Relaxed structures from a DFT study of these cases:
- rutile TiO2 with 1 La for Ti and 1 interstitial Li in 16 formula units; lowest arrangement found, stress-free
- anatase TiO2 with 1 La for Ti and 1 interstitial Li in 16 formula units; lowest arrangement found, stress-free

They can include metastable forms, forms that only their symmetry keeps from distorting, and reference structures, such as a clean host or a free molecule. Many lattices were held, and may come from another functional. Learned potentials proposed many of the starting structures, and made any amorphous part.

A crystal, started in the rutile structure (1 La, 1 Li, 32 O and 15 Ti atoms), loosely relaxed in PBEsol with the lattice free:
49
Lattice="4.7584 4.722 6.0039 4.7449 4.6994 -5.9759 -4.6331 4.5745 -5.9863" pbc="T T T"
O 1.018 8.37 -10.471
Ti -0.043 9.093 -8.995
O -1.36 7.781 -8.935
O 1.714 10.689 -8.825
O 0.949 8.311 -7.631
Li 2.493 9.364 -7.534
Ti 2.31 6.807 -7.348
Ti -2.252 6.86 -7.328
O 3.15 7.952 -6.005
O 1.852 10.782 -5.992
Ti 0.047 4.638 -5.891
Ti 4.747 4.8 -5.856
O -3.211 5.956 -5.925
O 1.433 6.07 -5.883
O -1.439 7.638 -5.933
O 3.84 5.664 -4.5
Ti 2.461 7.174 -4.47
O 4.025 10.272 -4.463
O 0.977 3.705 -4.439
O -0.837 5.451 -4.442
O 5.7 8.408 -4.404
Ti 2.507 11.582 -4.445
Ti -2.327 6.827 -4.291
O 1.035 8.376 -4.213
O 1.492 6.104 -2.967
O -1.306 7.849 -2.991
O 3.344 8.006 -2.963
Ti 4.845 9.414 -2.97
O 1.639 10.676 -2.951
Ti 0.27 4.76 -2.929
O 6.213 10.794 -2.926
O -1.488 3.32 -2.837
Ti 0.261 9.356 -2.824
O 3.741 5.726 -1.898
O 0.988 3.718 -1.454
Ti 2.492 7.135 -1.489
O -0.655 5.616 -1.403
Ti 7.289 7.376 -1.393
O 1.045 8.372 -1.356
O 5.779 8.505 -1.429
O 3.904 10.166 -1.408
Ti 0.344 4.803 0.033
O 1.751 5.959 0.039
La 4.469 4.976 0.079
O 3.472 7.771 0.072
O 8.097 8.066 0.133
Ti 2.546 7.192 1.75
O 3.791 5.783 2.049
O 3.807 5.604 4.635

A crystal, started in the rutile structure (1 La, 1 Li, 32 O and 15 Ti atoms), relaxed in PBEsol with the lattice free:
49
Lattice="4.6011 4.649 5.9891 4.5968 4.6489 -5.9857 -4.6929 4.7409 -5.9891" pbc="T T T"
O 0.735 8.694 -10.511
O -1.464 7.994 -8.992
O 0.887 8.516 -7.525
Ti 2.205 7.04 -7.381
Ti 4.437 9.328 -6.099
O 3.112 12.616 -6.061
Ti -0.217 4.732 -5.975
O -1.416 7.942 -6.01
O 1.364 10.811 -5.953
O 1.292 6.124 -5.928
O 3.18 7.925 -5.928
Ti 0.106 9.265 -5.905
O 0.869 3.749 -4.521
O -1.013 5.502 -4.487
O 3.606 5.588 -4.482
Ti 2.206 6.9 -4.468
O 0.917 8.46 -4.469
O 5.637 8.627 -4.505
O 3.835 10.36 -4.523
O 5.938 6.179 -3.067
O 3.202 7.929 -3.077
Ti -0.177 4.543 -3.046
Ti 4.616 4.698 -3.049
O 1.285 6.162 -3.048
Ti 4.395 9.419 -2.97
O 1.382 10.852 -3.033
O -1.443 7.907 -2.933
O -1.405 3.22 -2.836
O 5.812 10.649 -2.538
Li -0.038 7.023 -1.804
O -1.045 5.488 -1.56
Ti 2.53 6.892 -1.597
Ti 2.268 2.44 -1.488
O 0.887 3.722 -1.528
O 3.76 5.558 -1.5
Ti 6.631 7.063 -1.505
O 5.412 8.384 -1.491
O 0.834 8.626 -1.485
O 3.542 10.235 -1.48
O 1.207 6.078 -0.534
O 3.197 7.925 -0.205
Ti 0.065 0.169 -0.061
O 1.379 1.548 0.028
Ti 6.926 7.176 1.427
Ti 2.275 2.57 1.538
O 3.861 5.418 1.462
La 1.962 6.735 1.461
Ti 4.721 4.824 3.023
O 3.708 5.63 4.467

A crystal, started in the rutile structure (1 La, 1 Li, 32 O and 15 Ti atoms), relaxed in r2SCAN+rVV10 with the lattice free:
49
Lattice="4.6023 4.6466 6.0101 4.5948 4.649 -6.0062 -4.6738 4.7209 -6.0121" pbc="T T T"
O 0.756 8.69 -10.545
O -1.443 7.978 -9.027
O 0.901 8.504 -7.556
Ti 2.228 7.011 -7.413
Ti 4.444 9.307 -6.126
O 3.141 12.592 -6.081
Ti -0.203 4.725 -5.997
O 1.299 6.117 -5.953
O -1.396 7.926 -6.032
O 3.188 7.911 -5.954
O 1.381 10.792 -5.978
Ti 0.116 9.252 -5.938
O 0.873 3.747 -4.537
O -1.011 5.503 -4.508
O 3.604 5.583 -4.505
Ti 2.206 6.887 -4.484
O 0.937 8.445 -4.494
O 5.638 8.618 -4.519
O 3.828 10.346 -4.536
Ti -0.165 4.533 -3.056
O 1.288 6.156 -3.057
O 5.933 6.183 -3.072
O 3.211 7.915 -3.087
Ti 4.613 4.693 -3.047
Ti 4.411 9.395 -2.988
O 1.401 10.831 -3.045
O -1.413 7.885 -2.95
O -1.392 3.214 -2.848
O 5.813 10.638 -2.547
Li -0.028 7.005 -1.797
O -1.045 5.481 -1.565
Ti 2.52 6.908 -1.597
Ti 2.281 2.428 -1.491
O 0.89 3.72 -1.537
O 3.753 5.563 -1.502
Ti 6.64 7.052 -1.509
O 5.421 8.376 -1.494
O 0.866 8.596 -1.496
O 3.548 10.223 -1.488
O 1.201 6.076 -0.537
O 3.212 7.921 -0.201
Ti 0.062 0.167 -0.053
O 1.374 1.551 0.021
Ti 6.937 7.159 1.432
Ti 2.29 2.544 1.548
O 3.874 5.416 1.472
La 1.97 6.715 1.465
Ti 4.737 4.808 3.027
O 3.711 5.618 4.481

A crystal, started in the rutile structure (1 La, 1 Li, 32 O and 15 Ti atoms), relaxed in LDA with the lattice free:
49
Lattice="4.567 4.6036 5.947 4.5554 4.61 -5.9431 -4.6237 4.6672 -5.9521" pbc="T T T"
O 0.775 8.606 -10.437
O -1.419 7.905 -8.929
O 0.908 8.426 -7.489
Ti 2.234 6.948 -7.332
Ti 4.427 9.219 -6.056
O -1.371 7.853 -5.98
O 3.142 12.471 -6.034
Ti -0.187 4.674 -5.937
O 1.283 6.051 -5.894
O 3.16 7.837 -5.884
Ti 0.116 9.162 -5.895
O 1.388 10.684 -5.906
O 0.866 3.719 -4.494
O -1.004 5.476 -4.46
O 3.574 5.525 -4.466
O 5.591 8.552 -4.476
O 3.805 10.267 -4.488
Ti 2.183 6.822 -4.441
O 0.931 8.356 -4.445
O 5.886 6.135 -3.054
O 3.187 7.837 -3.065
Ti -0.154 4.498 -3.024
Ti 4.565 4.656 -3.007
O 1.267 6.088 -3.021
Ti 4.404 9.292 -2.967
O 1.408 10.723 -3.028
O -1.381 7.814 -2.919
O -1.383 3.178 -2.825
O 5.771 10.528 -2.508
Li -0.028 6.937 -1.764
O -1.047 5.434 -1.551
Ti 2.488 6.868 -1.583
Ti 2.257 2.376 -1.478
O 0.873 3.682 -1.524
O 3.731 5.524 -1.478
Ti 6.596 6.964 -1.491
O 5.373 8.291 -1.473
O 0.893 8.498 -1.489
O 3.522 10.126 -1.476
O 1.19 6.008 -0.535
O 3.177 7.848 -0.187
Ti 0.058 0.148 -0.045
O 1.365 1.538 0.027
Ti 6.897 7.089 1.424
Ti 2.302 2.499 1.526
O 3.848 5.382 1.452
La 1.951 6.638 1.455
Ti 4.694 4.75 2.986
O 3.693 5.565 4.431
